Computed values

According to DFT (r2SCAN), gamma-tantalum oxynitride (absolute temperature 300 K) has a frequency below which heat is carried (50%) of 58 cm-1 and a frequency below which heat is carried (90%) of 223 cm-1.
According to r2SCAN+rVV10, ZnSnSbAs in Cc (absolute temperature 300 K) has a lattice thermal conductivity of 12 W/(m K), an isotopically pure lattice thermal conductivity of 12 W/(m K), a lattice thermal conductivity in 100 nm grains of 4.8 W/(m K), a lattice thermal diffusivity of 8.4 mm²/s, an isochoric heat capacity of 1.42 MJ/(m³ K) and a heat capacity weighted anharmonic linewidth percent of frequency of 1.0.
At the r2SCAN+rVV10 level, CsGdTe4 in P4/nbm shows a formation energy of -1.13 eV per atom.
According to hybrid DFT (HSE06), La2TiO5 in Pnma has an electronic permittivity of 3.92, a refractive index of 1.98, a birefringence of 0.036, a reflectance below the gap of 0.108 and an electronic polarisability of 14.6 Å³ per formula unit.
According to DFT (r2SCAN), monoclinic fergusonite lutetium niobate has a static dielectric constant of 20.1. In the lab, it shows a static permittivity of 17.4 (ceramic, microwave frequency (GHz)).
At the r2SCAN+rVV10 level, AuInTe2 in I-42m (absolute temperature 300 K) shows a frequency below which heat is carried (50%) of 21 cm-1 and a frequency below which heat is carried (90%) of 48 cm-1.
At the DFT (r2SCAN) level, SrCF in C2/m shows a rms displacement along one axis at 298 K (Sr) of 0.095 Å, a rms displacement along one axis at 298 K (C) of 0.118 Å and a rms displacement along one axis at 298 K (F) of 0.112 Å.
According to DFT (r2SCAN), Mn5Co in Cmmm has a rms displacement along one axis at 0 K (Mn) of 0.045 Å and a rms displacement along one axis at 0 K (Co) of 0.042 Å.